Calculated properties

Experimentally, NbO2 (I41/a) has a density of 5.9 g/cm³ (X-ray) and a cohesive energy of 6.9272 eV per atom (tetragonal, 0 K). At the r2SCAN+rVV10 level, α-niobium(IV) oxide (I41/a, no. 88) shows a crystal density of 5.92 g/cm³, an energy above the convex hull of competing phases of -37 meV atom⁻¹ and an E_coh of 6.99 eV per atom.
According to HSE06+D3, Cu4Ge2HI4Cl (P-3m1, no. 164) has a formation energy of -0.25 eV per atom.
According to hybrid DFT (HSE06), LiTaSe2 (R-3m, no. 166) has a net spin moment of 0.00 μ_B/atom.
According to Slack's formula on r2SCAN's elastic constants, Sc2ZrO5 (Cmcm, no. 63) has a Slack-model lattice thermal conductivity κL at 300 K of 6.0 W/mK.
According to DFT (r2SCAN), a (010)-oriented surface of MgBeSiO4 (Cmcm, no. 63) has an E_vac − E_VBM of 8.64 eV.
At the a learned potential, on a structure that the potential relaxed and DFT didn't level, Ti2NbGaH (P42/mmc, no. 131) shows a volume after relaxation with a machine-learning interatomic potential instead of DFT of 13.73 A^3/atom, a ΔEf with both energy and relaxation from an ML potential instead of DFT of -0.343 eV per atom and a MLIP energy above competing phases (MLIP-relaxed structure, no DFT relaxation) of 63 meV atom⁻¹.
At the r2SCAN+rVV10 level, BiTaO4 (bismuth orthotantalate) (C2/c, no. 15) shows a net spin moment of 0.00 μ_B/atom.
At the r2SCAN+rVV10 level, OsAsS (P21) shows a κph,a (300 K, r2SCAN BTE) of 34.26 W/mK, a κ_lat,b (300 K, BTE, r2SCAN) of 35.95 W/mK, a κph ∥ c (300 K, BTE, r2SCAN) of 37.68 W/mK, a phonon mean-free-path at a normalised accumulated thermal conductivity of 0.5 at 300 K (Peierls–Boltzmann equation, r²SCAN) of 187.9 nm, a Tr(κL)/3 of the isotopically pure material at 300 K (BTE, r2SCAN functional) of 36.92 W/mK and a four-phonon (4ph) share of scattering among the phonons responsible for heat transport at 300 K from the Peierls–Boltzmann equation in r2SCAN of 1.4 %.
At the r2SCAN+rVV10 level, RbLiAlF5 (C2/c, no. 15) shows a formation energy of -3.56 eV per atom.
According to r2SCAN+U, CuBe2CoO4 (P-3m1, no. 164) has a crystal density of 5.11 g/cm³ and an energy above the convex hull of competing phases of 18 meV atom⁻¹.
According to r2SCAN+U, CuPtGe2O7 (C2/m, no. 12) has a crystal density of 7.78 g/cm³.
According to G0W0 from r2SCAN, before the exciton, Lu2O3 (lutetium sesquioxide) (R-3c, no. 167) has a calculated fundamental gap from G0W0 without electron–hole interaction of 6.40 eV.
According to DFT (r2SCAN), GaVO4 (gallium orthovanadate) (Cmcm, no. 63) has a formation energy of -2.33 eV per atom.
As measured, Ga0.5Al0.5As (alloy, F-43m) has a thermal conductivity of 11 W/(m K) (alloy). According to Boltzmann equation in r2SCAN, CuAu-ordered Ga0.5Al0.5As (temperature: 300) has an average lattice thermal conductivity at 300 K (r2SCAN) of 43.4 W/mK, a 300 K lattice thermal conductivity (LTC) in the lowest-κ direction from r2SCAN Boltzmann transport calculations of 38.89 W/mK, a κL,max/κL,min at 300 K (r2SCAN, BTE) of 1.17, a r2SCAN BTE mode-averaged phonon linewidth normalized by frequency at 300 K of 0.33 % and a coherence fraction κC/(κP + κC) at 300 K from r2SCAN BTE calculations of 0.06 %.
At the r2SCAN+rVV10 level, CdInSeI (R3m, no. 160) shows a crystal density of 5.33 g/cm³ and an E_coh of 2.52 eV per atom.
At the hybrid DFT (HSE06) level, InMoTe3 (Pm, no. 6) shows a calculated Eg (direct) of 1.22 eV.
According to hybrid DFT (HSE06), Ta2VO6 (P42/mnm) has a net spin moment of 0.00 μ_B/atom.
According to HSE06+D3, BaGeP2 (I-42d) has a calculated Eg (direct) of 1.14 eV, a calculated band gap including spin-orbit coupling of 1.07 eV, a crystal density of 4.63 g/cm³ and an energy above the convex hull of competing phases of 60 meV atom⁻¹.
According to DFT (r2SCAN), ordered Cd0.5Zn0.5O (Pmn21, no. 31) has a formation energy of -1.39 eV per atom.
At the r2SCAN+rVV10 level, CuAuWTe4 (I222) (temperature: 300) shows a κph ∥ c (300 K, BTE, r2SCAN) of 0.98 W/mK.
At the r2SCANh level, NdTiNbO6 (P3) (remark: 4f levels left out) shows a calculated bandgap energy of 4.93 eV.
At the HSE06, on the structure from HSEsol, of the electrons alone, at long wavelengths level, Cd2TiSnO6 (P21/c, no. 14) shows a HSE06 refractive index of 2.192 and an optical birefringence from the HSE06 hybrid functional of 0.025.
At the DFT (PBEsol) level, CaW4C4 (I4/m, no. 87) shows a G of 74 GPa and an elastic modulus (E) of 199 GPa.
According to DFT (r2SCAN), a (001)-oriented surface of Y5SiS4 (I4/m, no. 87) has an electron work function of 2.56 eV.